First-principles data

Within PET-OMAD-S (machine-learned potential), MgSnN2 [R3m] (remark: without LO-TO splitting) is found to have a highest-frequency Γ mode without LO–TO splitting of 661 1/cm.